1. reaction Mo((CH3)3CN)2Cl2* → Mo(CH3C(CH2)(CH3)N)((CH3)3CN)Cl2* + H* on Mo(110) precovered with 9.1 NH per nm², supercell area of 1.75 nm²: RPBE//rev-vdW-DF2 (remark: the layer rearranges into a higher form than its reference, and a lower one may exist; the layer has a lower arrangement that the search missed; the reactant is unbound in this method, so this means little) activation barrier from the adsorbed reactant 1.25 eV
2. dissociation of adsorbed SiH3N(CH3)2 into SiH2N(CH3)2* and H* on Si-terminated Mo3Si(110) bearing 3.7 N(CH3)2 per nm², supercell area of 1.35 nm²: RPBE//rev-vdW-DF2 (remark: the layer rearranges into a higher form than its reference, and a lower one may exist; the search may have missed a lower arrangement of the layer) activation barrier from the adsorbed reactant 0.17 eV, energy of the transition state less that on the clean surface, both relative to the gas 0.95 eV
3. dissociation of adsorbed SiH3CH3 into adsorbed CH3 and SiH3 on the Ni/Si-terminated NiSi(111) surface bearing 2.6 PF3 per nm², supercell area of 1.16 nm²: r2SCAN+rVV10//rev-vdW-DF2 (remark: the same calculation in rev-vdW-DF2 missed its lab check on clean surfaces' barriers) activation barrier from the adsorbed reactant 1.49 eV, reverse activation barrier from the separately adsorbed products 2.99 eV, energy of the transition state relative to the gas-phase reactant 1.05 eV
4. the reaction CH3NH* → CH3* + NH* on Pt(111): RPBE//rev-vdW-DF2 activation barrier from the adsorbed reactant 1.91 eV
5. reaction AlH(CH3)2* → AlH(CH3)* + CH3* on Al/Rh-terminated RhAl(110) precovered with 7.9 CH3 per nm², supercell area of 1.01 nm²: RPBE//rev-vdW-DF2 (remark: the surface itself rearranges; the layer rearranges into a higher form than its reference, and a lower one may exist) activation barrier from the adsorbed reactant 2.39 eV, reverse activation barrier from the separately adsorbed products 0.93 eV, energy of the transition state relative to the gas-phase reactant 2.48 eV
6. RuF5(ads) → RuF4(ads) + F(ads) on Ru(0001) at a Zn precoverage of 15.7 nm⁻², supercell area of 1.02 nm²: rev-vdW-DF2 (remark: this method missed its lab check on clean surfaces' barriers; an adsorbed state may be short-lived; it may split as it lands) activation barrier from the adsorbed reactant 0.18 eV
7. reaction Ti(CH3)Cl3* → Ti(CH3)Cl2* + Cl* on Al-terminated γ-TiAl(110) precovered with 17.5 Al per nm², supercell area of 1.37 nm²: RPBE//rev-vdW-DF2 (remark: DFT didn't follow the whole path; the reactant is unbound in this method, so this means little) activation barrier from the adsorbed reactant 0.15 eV
8. loss of one H atom from adsorbed CH3CHNHCH3 to the Co/Si-terminated CoSi2(110) surface, leaving CH3CNHCH3* and H*: optB88-vdW//rev-vdW-DF2 (remark: the same calculation in rev-vdW-DF2 missed its lab check) activation barrier from the adsorbed reactant 1.26 eV
9. reaction W(CH3)6* → W(CH3)5* + CH3* on Si-terminated tetragonal WSi2(112) precovered with 4.8 CH3 per nm², supercell area of 1.24 nm²: RPBE//rev-vdW-DF2 (remark: the layer rearranges into a higher form than its reference, and a lower one may exist; the reactant is unbound in this method, so this means little) activation barrier from the adsorbed reactant 1.99 eV
10. reaction Zr(N(CH3)2)3* → Zr(N(CH3)2)2* + N(CH3)2* on Al-terminated D023-ZrAl3(110): optB88-vdW//rev-vdW-DF2 (remark: the same calculation in rev-vdW-DF2 missed its lab check) activation barrier from the adsorbed reactant 0.92 eV
11. reaction CH3C(C)C(C)CH3* → 2 CH3CC* on Ru/Si-terminated CsCl-type RuSi(110) precovered with 14.4 Si per nm², supercell area of 0.97 nm²: optB88-vdW//rev-vdW-DF2 (remark: the same calculation in rev-vdW-DF2 missed its lab check on clean surfaces' barriers; the surface itself rearranges; the layer rearranges into a higher form than its reference, and a lower one may exist; the barrier may be too low, as DFT didn't follow the whole path) activation barrier from the adsorbed reactant 3.45 eV
12. reaction Ni(CH3C(CH2)CH3)Cl* → NiCl* + CH3C(CH2)CH3* on Al-terminated NiAl(100): optB88-vdW//rev-vdW-DF2 (remark: the same calculation in rev-vdW-DF2 missed its lab check; a bond is so stretched that an adsorbate may be little more than its pieces; the barrier may be too low, as DFT didn't follow the whole path) activation barrier from the adsorbed reactant 0.61 eV